Task: estimate the phonons alone in r2SCAN, at 300 K result for LiRh$_{2}$Sn in Fm$\bar{3}$m, #225.
Answer: r2SCAN electron mean free path at 300 K 31.7 nm

Q: What does phonons alone in r2SCAN, at 300 K give for BaRhIrP2 in I-4m2?
A: The r2SCAN electron mean free path at 300 K is 4.7 nm.